{"formula": "splitting of surface-bound SiH3 into surface-bound SiH2 and one hydrogen adatom on the nickel/silicon-terminated (010) face of NiSi (b the shortest axis, c the longest)", "xc": "harmonic transition-state theory on RPBE//rev-vdW-DF2", "remark": "a pose with a barely broken bond is lower", "log10 k_fwd (s⁻¹) at 200 °C": 8.0, "log10 k_fwd (s⁻¹) at 300 °C": 8.8, "log10 k_fwd (s⁻¹) at 400 °C": 9.4}
{"formula": "cyclo[C(C(C)(CH2))CHCHCCHCH]* + O* → cyclo[C(C(C)(CH))CHCHCCHCH]* + OH* on Ru(10-11)", "xc": "harmonic transition-state theory on rev-vdW-DF2", "remark": "this method missed its lab check on barriers", "log10 of the forward rate constant in s⁻¹ at 200 °C, per site at unit coverages": -3.2, "log10 of the forward rate constant in s⁻¹ at 300 °C, per site at unit coverages": -0.3, "log10 of the forward rate constant in s⁻¹ at 400 °C, per site at unit coverages": 1.8, "base-10 logarithm of the per-site reverse rate constant in s⁻¹ at 300 °C and unit coverages": 4.0}
{"formula": "SiH2I_ad → SiH2_ad + I_ad on PtSi (011) (Si-terminated, axes b < a < c)", "xc": "harmonic transition-state theory on rev-vdW-DF2", "remark": "this method missed its lab check on barriers", "log10 k_fwd (s⁻¹) at 200 °C": 10.4, "log10 k_fwd (s⁻¹) at 300 °C": 10.7, "log10 k_fwd (s⁻¹) at 400 °C": 11.0, "base-10 logarithm of the per-site reverse rate constant in s⁻¹ at 300 °C and unit coverages": 8.0}
{"formula": "the reaction Cu(C2H4)* → Cu* + C2H4* on Al-terminated θ-CuAl2(001)", "xc": "harmonic transition-state theory on RPBE//rev-vdW-DF2", "log10 k_fwd (s⁻¹) at 200 °C": 9.1, "log10 k_fwd (s⁻¹) at 300 °C": 9.6, "log10 k_fwd (s⁻¹) at 400 °C": 9.9}